First-principles data

With PBEsol, we obtain for a (010) slab of SnSi₅ [#44] (5.9 Å film, hydrogen-capped) an E_vac − E_CBM of 3.30 eV.

With MS2, we obtain for a (112̄0) slab of Ga₂NP [#160] (7.0 Å film) a theoretical electronic band gap of 1.28 eV.

Calculations on a (112̄0) slab of CaMg₂Bi₂ [#164] (7.1 Å film) with HSE06@PBE yield a theoretical electronic band gap of 0.87 eV.

Calculations on a (101̄0) slab of wurtzite cadmium telluride [#186] (7.9 Å film) with PET-MAD-S 1.6 (machine-learned potential) yield a surface energy per unit area of 0.24 J/m^2.

With LDA, we obtain for the (100) surface of Ru3Rh4 [C2/m] (8.9 Å film) a N(E) within ~0.2 eV of EF of 1.402 states/eV per atom.

Calculations on the (110) surface of AgCd [Pm-3m] (9.4 Å film) with r²SCAN+D3(BJ) yield a N(E) within ~0.2 eV of EF of 0.311 states/eV per atom.

Calculations on a (001) slab of Te (tellurium) [#221] (16.0 Å film) with PBE yield a ⟨dNN⟩ of 3.126 Å, an extent of the slab's atomic coordinates along the surface normal of 12.56 Å and a smallest interatomic separation of 3.117 Å.

Calculations on ordered Ta₀.₅Nb₀.₅N [#164] with PBEsol yield a formation energy from the elements of -1.20 eV/atom.

Calculations on a (001)-oriented film of AuCu₅ (about 13 Å thick ({111} on the underlying cubic axes), with Ni for the outermost Cu) with WC yield a magnetization M of 0.18 μ_B/atom.

Calculations on a (100) slab of ordered Ge₀.₇₅Si₀.₂₅ [#12] (19.5 Å film, hydrogen-capped) with LDA yield an IP of 4.47 eV.

Calculations on a (112̄0) slab of TiSiC₂ [#156] (9.7 Å film) with r2SCAN yield a theoretical electronic band gap of 1.16 eV.

Calculations on KTiPBr [#160] with PBEsol yield a formation energy from the elements of -0.94 eV/atom.